compound & method & remark & thermochemical onset at 0 K [eV] \\
\hline
gas-phase dissociative ionization e⁻ + TaCl(OMe) → TaCl⁺ + OCH3 + 2 e⁻ & ωB97M-V//ωB97X-D3(BJ) & not checked against measurements; a ground state's spin is unsure; spin-contaminated & 12.97 \\